Formula & Case & Functional & Remark & Bader charge on the attacked B atom [e] & Bader charge on the leaving O atom [e] & Bader charge q of the attacking H from the incoming molecule [e] & Bader charge of the transferred hydrogen [e] \\
\hline
Si$_{30}$B$_8$O$_{72}$ glass (a borosilicate with cation ratio B:Si = 4:15) & reaction B-O + H2 → B-H + H-O of one molecule with one B-O bond, in the product, at one 1.38 Å B–O bond picked for a low product, with the attacked B bonded to 3 O, and the leaving O to 2 B at 130° to the bond & r2SCAN+rVV10 & the glass is a bond-switching model & 2.24 & -1.44 & -0.62 & 0.65 \\